DFT results

At the MS-B86bl level, D0a NbPt₃ shows a density of states within about 0.2 eV of the Fermi level of 0.601 states/eV per atom.

According to r2SCAN+SOC, alpha′-Ag3In (Pm-3m) has a density of states within about 0.4 eV of the Fermi level of 0.285 states/eV per atom.

At the HSE06 level, Al2YBiO6 (Cm) shows a computed band gap of 3.9 eV.

According to r2SCAN+rVV10, a neutral La-site vacancy in Bi1 La1 O2 Te1 (I4mm, No. 107) (25-atom supercell, referenced to the pure elements) (remark: doubtful: the cell, or its vacuum, may be too small for this result) has a formation energy of 9.5 eV.

At the LDA level, the (100) Au1 Nb1 Ti1 surface (P4/nmm, No. 129) (8.3 Å thick layer) shows a work function of 3.7 eV.

According to TASK, Np4 O3 S1 (Pm3̄m, No. 221) has a largest spin moment on one atom of 4.354 μB.

According to HSE06, Ga substituting for Si (site 4 of 6) in Ge2 Si3 Sn2 (Cm, No. 8) (1 out of 18) has a computed widest gap near the Fermi level of 0.348 eV and a computed gap between filled and empty levels of 0.000 eV.

At the PET-OMat-S (machine-learned potential) level, Fe2 Ga10 Hf1 Ta1 (I4/mmm, No. 139) shows a shear modulus (Hill average) of 55.09 GPa, a Young's modulus (Hill average) of 142.3 GPa, a highest zone-centre vibration of the computed cell of 295.6 cm⁻¹, an energy of mixing from TaFeGa5 and HfFeGa5 in the P4/mmm structure of 2.931 meV/atom, a Poisson's ratio (Hill average) of 0.291 and a longitudinal speed of sound in a polycrystal of 4.642 km/s.

At the r2SCAN level, a neutral S-site vacancy (site 5 of 5) in S5 Se1 Te2 Zn8 (P3m1, No. 156) (64 atoms per supercell) shows a computed widest gap near the Fermi level of 0.250 eV and a computed gap between filled and empty levels of 0.250 eV.

According to HSE06, the (001) Li1 N2 U1 surface (I4₁/amd, No. 141) (11.0 Å thick layer) (remark: doubtful: it includes the strain energy of another functional's geometry) has a surface energy of 0.8 J/m².

According to PBEsol, Fe1 La2 Ru1 Si4 (Amm2, No. 38) (remark: without LO-TO splitting) has a highest zone-center phonon of 446 cm⁻¹.

At the HSE06 level, Li substituting for In in B1 InSe (1 out of 16) (remark: doubtful: it includes the strain energy of another functional's geometry) shows a substitution energy of -1.7 eV.

At the r2SCAN+rVV10 level, Sn substituting for Ge (site 3 of 6) in Ge6 S1 Se1 Te4 (P3m1, No. 156) (4.17% Sn doping) shows a computed widest gap near the Fermi level of 0.386 eV and a computed gap between filled and empty levels of 0.386 eV.

At the r2SCAN level, the (010) Cu3 O4 Ti1 surface (Cm, No. 8) (7.3 Å thick layer) shows a mean distance to the nearest neighbour of 1.813 Å, a distance between the film's outermost nuclei of 7.235 Å and a shortest distance between two atoms of 1.752 Å.

According to HSE06, LaScCu4 (P6/mmm) has a density of states within about 0.4 eV of the Fermi level of 0.558 states/eV per atom.

According to r2SCAN+rVV10, the (110) surface of TiNi2Sn (Fm-3m) (8.5 Å film) has a surface energy of 1.8 J/m².

At the HSE06 level, Cr substituting for vanadium (next to 12 V and 2 Zn) in V8 Zn1 (I4/mmm, No. 139) (1 out of 24) (remark: doubtful: the cells may differ in a second way, such as a distortion that only some of them made, so their differences needn't come from the stated change) shows a substitution energy of 1.0 eV.

According to r2SCAN, Rb2KAu3Bi2 (R-3m) has a lattice constant a of 6.488 Å and a lattice constant c of 22.27 Å.

According to LDA, Au substituting for Cu in Ca2Pt3CuGa4 (P-4m2) (1 in 4) has a density of states within about 0.4 eV of the Fermi level of 0.468 states/eV per atom.

According to PBEsol, Mn substituting for Al in D0c Pt₃Al (1 out of 8) (remark: doubtful: the cell's symmetry or starting geometry may have kept it from a lower structure) has a density of states within about 0.4 eV of the Fermi level of 0.622 states/eV per atom and a spin polarisation near the Fermi level of 9.64 %.

At the PBEsol level, Bi1 Cs4 O12 Ta3 (Im3̄m, No. 229) shows a formation energy of -2.2 eV per atom.

According to r2SCAN, Pb substituting for In in In2 N3 Ti5 (R3̄m, No. 166) (1 out of 8) has a substitution energy of 0.8 eV.

At the r2SCAN+D3(BJ)-ATM level, P substituting for O in C2 La2 N4 O1 (C2/c, No. 15) (1 out of 6) (remark: doubtful: it includes the strain energy of another functional's geometry) shows a substitution energy of 7.4 eV.

At the r2SCAN level, W2TiVO8 (Pmm2) (remark: doubtful) shows a density of states within about 0.4 eV of the Fermi level of 0.280 states/eV per atom and a spin polarisation near the Fermi level of 69.99 %.

At the PBEsol level, the (100) Al2 Ca1 Zn2 surface (I4/mmm, No. 139) (4.1 Å thick layer) shows a work function of 3.8 eV.

At the PBEsol level, the (010) Ru1 V2 surface (Cmcm, No. 63) (12.6 Å thick layer) shows a work function of 4.7 eV.

According to HSE12s, Mo substituting for W (15-fold site) in B3 Co1 W3 (Cmcm, No. 63) (1 out of 18) has a density of states within about 0.4 eV of the Fermi level of 0.304 states/eV per atom.

At the r2SCAN level, B1 PbTe shows a computed widest gap near the Fermi level of 1.091 eV and a computed gap between filled and empty levels of 1.091 eV. When it is measured, the band gap is 0.3 eV (rock-salt).

At the HSE06 level, the (11-20) surface of Hf4Sb2AsP (P-3m1) (3.8 Å film) shows a computed band gap of 0.0 eV.

At the PBEsol level, Rb2OsO4 (I-42m) shows a shear modulus (Hill average) of 3.45 GPa, a Young's modulus (Hill average) of 9.66 GPa, an elastic constant C11 of 28.81 GPa, an elastic constant C12 of 12.26 GPa and an elastic constant C13 of 11.10 GPa.

According to HSE06, a neutral B-site vacancy (next to 2 N) in B4 N3 P1 (Amm2, No. 38) (64-atom supercell, referenced to the pure elements) (remark: doubtful: it includes the strain energy of another functional's geometry) has a formation energy of 0.0 eV.

At the HSE06 level, the (112̄0) Au3 Bi3 In4 surface (P3m1, No. 156) (4.4 Å thick layer) shows an ionization energy of 4.2 eV.